Computed values

HfNbPd (P4/nmm, No. 129)
functional: HSE06
theoretical energy band gap: 0.0 eV

Ge2Sn (Imma, No. 74), (110)-oriented surface, 8.0 Å film, hydrogen-capped
functional: r²SCAN+rVV10
ionization potential: 4.9 eV

α-AuTi, Mg at the Au position (Mg_Au), 1 in 16
functional: r2SCAN
cell parameter a: 3.311 angstrom
c-axis lattice parameter: 6.155 angstrom
mean dopant–neighbour distance over the 14 closest atoms: 2.993 angstrom
ΔV/V (per-atom volumes): 0.246 %

Mo3Nb2Ti (P4/mmm, No. 123), (110)-oriented surface, 9.0 Å film
functional: r²SCAN+SOC
workfunction: 4.5 eV